Computed values

We ran ωB97M-V//r2SCAN+rVV10 with a CCSD(T) cluster correction on the etch step (*Si)2(*SiH)Si(OH) + HF(g) + H2O(g) → (*Si)2(*SiH)SiF + H2O(g) + H2O(g) (HF replacing OH, with H2O as the proton's relay) on Si(100)-(2×1), with one OH and one H on each dimer, and every OH on the same side of the row (1.18 nm² cell) (remark: r2SCAN+rVV10 missed its lab check on barriers; a higher saddle may lie on the way) and found that its Ea from the adsorbed state is 0.91 eV, its energy of the transition state relative to the isolated reactants is -0.43 eV, its reverse activation energy from the adsorbed products is 0.64 eV and its effective barrier including desorption, defined as the largest rise from any state to a later state is 1.03 eV. We ran HSE06-D3(BJ)//r2SCAN+rVV10 on the reaction O-H* + hexyne → O-(hexyne·H)* (hexyne = 3-hexyne) on amorphous Al2O3 with 7.2 OH per nm² (1.11 nm² cell) (remark: r2SCAN+rVV10 missed its lab check on barriers; a lower path may exist; includes a surface proton's move; one patch of a glass that a learned potential made; the slab has a lower form) and found that its activation barrier relative to the adsorbed state is 1.94 eV. We ran RPBE//r2SCAN+rVV10 on the etch step (*O)Si(CH3)3 + H2O(g) → (*O)Si(CH3)2(OH) + CH4(g) (H2O replacing CH3) on methyl-capped low-cristobalite SiO2(101) with 2.4 trimethylsiloxyl groups and 2.4 OH per nm² (1.63 nm² cell) (remark: r2SCAN+rVV10 missed its lab check on barriers) and found that its Ea from the adsorbed state is 2.32 eV, its energy of the transition state relative to the isolated reactants is 2.15 eV and its reverse activation energy from the adsorbed products is 3.18 eV. We ran HSE06-D3(BJ)//r2SCAN+rVV10 on the reaction Si2H5* → SiH(SiH3)* + H* (decomposition of an adsorbed fragment; the group's H moves to a surface Si atom that is three or more bonds from its site, and its Si atom bonds to a surface Si atom that is bonded to its site) at the two atoms of one dimer (Si-Si2H5 and Si-H) on otherwise bare Si0.5Ge0.5(001)-2×1 surface, biaxially strained by −2.0% to match the in-plane lattice of Si (2.36 nm² cell) (remark: r2SCAN+rVV10 missed its lab check on barriers; a lower path may exist; a spin crossing wasn't calculated; a structure isn't fully relaxed; one random arrangement of the alloy) and found that its E_act is 1.27 eV, its reverse reaction barrier is 0.89 eV and its overall kinetic barrier (largest cumulative energy climb between any state and a later one) is 1.27 eV. When the reaction AsH3(g) → AsH2* + H* (dissociative adsorption) at the two atoms of one dimer (bare Si and bare Si) on clean Si(001)-(2×1) with one subsurface Sn atom just below the reaction site (2.36 nm² cell) is calculated with RPBE//r2SCAN+rVV10 (remark: r2SCAN+rVV10 missed its lab check on barriers; the adsorbed state is at another site), the Ea from the adsorbed state is 0.55 eV. We ran r2SCAN+rVV10 on the reaction iPrOH → C3H7O* + H* (by C-H scission, with the H going to the surface's N; iPrOH = isopropanol) on TiN(100) (clean surface) (1.16 nm² cell) (remark: this method missed its lab check on barriers; its electronic state is in doubt) and found that its activation barrier relative to the adsorbed state is 1.25 eV and its apparent barrier (transition state vs. separated reactants) is 0.30 eV. We ran rev-vdW-DF2//r2SCAN+rVV10 on the reaction N-H* + MoOF4 → N-MoF4(OH)* on a-Si3N4 slab terminated by NH2 (4.3 nm⁻²) and NH (4.3 nm⁻²) (1.16 nm² cell) (remark: r2SCAN+rVV10 missed its lab check on barriers; a higher saddle may lie on the way; an electron probably moves on adsorption; its edge-sharing tetrahedra may be unusually reactive; one patch of a glass that a learned potential made; the saddle may be that of another motion; the slab has a lower form) and found that its activation barrier relative to the adsorbed state is 1.24 eV. When the reaction Ga (adatom) + Ge (top layer) → Ga (top layer) + Ge (adatom) (an adatom's exchange into the top layer) on clean Ge-terminated Si(001)-(2×1) (2.36 nm² cell) is calculated with HSE06-D3(BJ)//r2SCAN+rVV10 (remark: not checked against measurements), the E_act is 0.99 eV and the reverse reaction barrier is 0.60 eV. When the reaction [C4H10O3P]H* + MoCl5 → [C4H10O3P]MoCl4* + HCl at a full inhibitor layer of butylphosphonic acid (bound by BuPO3H2 → PC4H10O3* + ½ H2; 5.4 per nm²) on clean W(110) (1.48 nm² cell) is calculated with r2SCAN+rVV10 (remark: not checked against measurements; from a constrained structure, not a true saddle; the adsorbed precursor is ionized, so this holds only at about one per cell), the activation barrier relative to the adsorbed state is 2.45 eV. When the etch step *Al + *OH + HBr(g) → *Al-Br + H2O(g) (HBr turning OH into H2O) on OH/H2O-terminated AlN(0001) (3:1 ratio, all topmost Al sites occupied) (1.00 nm² cell) is calculated with rev-vdW-DF2//r2SCAN+rVV10 (remark: not checked against measurements; a higher saddle may lie on the way; other bonds change too; the polar slab has an unscreened field; the saddle covers only a later part of the step; the saddle may be that of another motion; the surface is metastable, as it has a lower form), the activation energy relative to the start of the reaction path is 0.33 eV, the E(TS) − E(separated reactants) is -0.44 eV and the overall reaction barrier, taken as the greatest climb from any state to a later one on the energy profile including desorption is 0.52 eV. We ran ωB97M-V//r2SCAN+rVV10 on the reaction HfCl4 → HfCl3* + Cl* (dissociative adsorption) on bare HfO2(-111) in the monoclinic phase (1.31 nm² cell) (remark: r2SCAN+rVV10 missed its lab check on barriers; a lower path may exist) and found that its Ea from the adsorbed state is 0.84 eV, its apparent activation energy (TS relative to the separated reactants) is -2.91 eV and its reverse reaction barrier is 0.37 eV. When the ligand transfer F* + SiHCl(CH3)2 → H* + SiFCl(CH3)2, which hands H to a top Zn atom (originally bonded to 4 F and 1 O) on fluorinated wurtzite ZnO(10-10), with 11.9 F per nm² (1.34 nm² cell) is calculated with RPBE//r2SCAN+rVV10 (remark: r2SCAN+rVV10 missed its lab check on barriers; other bonds change too; the surface is metastable, as it has a lower form), the Ea from the adsorbed state is 0.75 eV, the energy of the transition state relative to the isolated reactants is 1.23 eV, the reverse activation energy from the adsorbed products is 0.94 eV and the effective barrier including desorption, defined as the largest rise from any state to a later state is 1.23 eV.